First-principles data

crystal & case & method & remark & enthalpy change from the free reactants at 298 K [kJ/mol] \\
\hline
reactant complex of the gas-phase abstraction Ir(acac)(CO)2 + OH → Ir(CH3C(O)CHC(CH2)O)(CO)2 + H2O & doublet; acac: acetylacetonate & PW6B95-D3(BJ)//ωB97X-D3(BJ) & not checked against measurements & -97.0 \\
intermediate of the gas-phase oxidative addition MoCp(CO)(NO) + H2 → MoH2Cp(CO)(NO) & singlet, with both the old and the new bonds & r2SCAN-D4//ωB97X-D3(BJ) (ωB97X-V for some structures) & not checked against measurements & -117.2 \\
intermediate species in the vapor-phase ligand exchange of RuF5 with AlCl3 producing RuClF4 and AlCl2F & quartet, with both the old and the new bonds, off the path & r2SCAN-D4//ωB97X-D3(BJ) & not checked against measurements; spin-contaminated & -204.7 \\
pre-reactive complex in the gas-phase insertion reaction of SiBr4 with SiH2 to give SiH2BrSiBr3 & singlet & PW6B95-D3(BJ)//ωB97X-D3(BJ) & not checked against measurements & -38.2 \\
intermediate species in the vapor-phase ligand exchange of ScCl3 with AlH3 producing ScHCl2 and AlH2Cl & singlet, with both the old and the new bonds & ωB97M-V//ωB97X-D3(BJ) & not checked against measurements & -145.6 \\
pre-reaction complex of the gas-phase oxidative addition Ru(CH2CHCHCH2)(CO)2 + SiH2Cl2 → RuH(CH2CHCHCH2)(SiHCl2)(CO)2 & singlet & r2SCAN-D4//ωB97X-D3(BJ) & not checked against measurements & -51.8 \\
product complex of the gas-phase protolysis Cu(hfac)(vtms) + HCl → Cu(vtms)Cl + Hhfac & singlet; Hhfac: hexafluoroacetylacetone (enol), hfac: hexafluoroacetylacetonate, vtms: vinyltrimethylsilane, SiC5H12 & r2SCAN-D4//ωB97X-D3(BJ) & not checked against measurements & -18.6 \\
the reactant complex of the gas-phase ligand exchange NbBr5 + Al(CH3)2Cl → NbBr4Cl + Al(CH3)2Br & singlet & PBE0-D3(BJ)//ωB97X-D3(BJ) & not checked against measurements & -38.3 \\
intermediate of the gas-phase ligand exchange Cu(iPr-amd) + Al(CH3)3 → Cu(CH3) + Al(iPr-amd)(CH3)2 & singlet, with both the old and the new bonds; iPr-amd: N,N'-diisopropylacetamidinate & PW6B95-D3(BJ)//ωB97X-D3(BJ) & not checked against measurements & -228.1 \\
complexed product pair [MoOClF3···SiF(OSiH3)3] from the reaction of MoOF4 with SiCl(OSiH3)3 in the gas phase & singlet; second reactant: a molecular model of a chloride; surface modeled: silica & PW6B95-D3(BJ)//ωB97X-D3(BJ) & not checked against measurements & -89.3 \\
prereaction complex for the ligand exchange MoO2I2(g) + AlH(CH3)2(g) → MoH(O)2I(g) + Al(CH3)2I(g) & singlet & PBE0-D3(BJ)//ωB97X-D3(BJ) & not checked against measurements & -92.4 \\
reactant complex of the gas-phase protolysis Ni(acac)2 + N2H4 → Ni(NH2NH)(acac) + Hacac & triplet; Hacac: acetylacetone (enol), acac: acetylacetonate & r2SCAN-D4//ωB97X-D3(BJ) & not checked against measurements; a ground state's spin is unsure & -88.4 \\
product complex of the gas-phase protolysis RuCp2 + HCOOH → Ru(HCOO)Cp + CpH & singlet & PBE0-D3(BJ)//ωB97X-D3(BJ) & not checked against measurements & 97.6 \\
encounter complex in the gas-phase protolytic reaction of MoOF4 with CH3OH yielding MoO(CH3O)F3 and HF & singlet & r2SCAN-D4//ωB97X-D3(BJ) & not checked against measurements & -75.0 \\
the reactant complex of the gas-phase abstraction WH2Cp2 + CH3 → WHCp2 + CH4 & doublet & r2SCAN-D4//ωB97X-D3(BJ) & not checked against measurements; strong spin-orbit coupling is left out & -4.4 \\
pre-reaction complex of the gas-phase oxidative addition RuCl2(CO)2 + NH3 → RuH(NH2)Cl2(CO)2 & singlet & r2SCAN-D4//ωB97X-D3(BJ) & not checked against measurements & -144.9 \\